Calculated properties

At the r²SCAN+rVV10 level, the (11-2) surface plane of RbSbF5 (P1) shows a surface energy of 0.2 J m⁻². According to DFT-PBEsol, the (110) surface of Zr2N (P42/mnm) has a surface energy of 2.2 J m⁻². At the r²SCAN+rVV10 level, the (010) surface of Cu2HgGeTe3S (Cm) shows a surface energy of 0.5 J m⁻². At the DFT (r2SCAN) level, the (10-11) surface plane of Sb8Te9 (R-3m) (remark: perhaps lowered by a distortion) shows a surface energy of 0.3 J m⁻². At the DFT (r2SCAN) level, the (101) surface plane of Ir3Sn4 (Pnma) shows a surface energy of 1.0 J m⁻². According to DFT (r2SCAN), the (103) surface of HfTiRe (Imma) has a surface energy of 2.6 J m⁻². According to DFT (r2SCAN), the (0001) surface plane of LiSbO3 (R-3) has a surface energy of 0.2 J m⁻². At the RPBE level, the (0001) surface plane of HfMn6Sn6 (P6/mmm) shows a surface energy of 0.8 J m⁻². At the DFT (r2SCAN) level, the (130) surface of Na3Fe5O9 (C2/c) shows a surface energy of 0.8 J m⁻². At the DFT (r2SCAN) level, the (011) surface plane of Ba3Ge2B6O16 (P-1) shows a surface energy of 0.6 J m⁻². At the DFT (r2SCAN) level, the (010) surface plane of NaNbO3 (Pmc21) shows a surface energy of 0.9 J m⁻². According to r²SCAN+U+rVV10, the (001) surface plane of Si2Te (P-1) has a surface energy of 0.2 J m⁻². According to DFT (r2SCAN), the (001) surface of MgCo2Ge2 (I4/mmm) (no spin) has a surface energy of 0.9 J m⁻². At the r²SCAN+rVV10 level, the (013) surface of MgNiIr (Imma) shows a surface energy of 2.2 J m⁻². According to DFT (r2SCAN), the (001) surface plane of Hf2Ti2N3 (C2/m) has a surface energy of 2.2 J m⁻². According to DFT (r2SCAN), the (10-14) surface of Pd4Ag3 (R-3m) has a surface energy of 1.4 J m⁻². According to DFT (r2SCAN), the (001) surface plane of La3Ru2Sn3 (C2/m) has a surface energy of 0.8 J m⁻². According to DFT (r2SCAN), the (100) surface plane of K2MoO4 (C2/m) has a surface energy of 0.3 J m⁻². At the r²SCAN+D4 level, the (20-1) surface plane of TaNb2Te6 (C2/m) shows a surface energy of 0.2 J m⁻². At the r²SCAN+rVV10 level, the (101) surface of ScZr2Sb (I-4) shows a surface energy of 1.6 J m⁻². At the r²SCAN+rVV10 level, the (101) surface plane of chalcopyrite CdSiAs2 (I-42d) shows a surface energy of 0.9 J m⁻². At the DFT (r2SCAN) level, the (0001) surface plane of 2H-MoTe2 (P63/mmc) shows a surface energy of 0.0 J m⁻². According to DFT (r2SCAN), the (0001) surface plane of Ti2V4O9 (P-3c1) has a surface energy of 1.7 J m⁻². At the DFT (r2SCAN) level, the (0001) surface plane of Ti4PbC3 (P63/mmc) shows a surface energy of 1.3 J m⁻².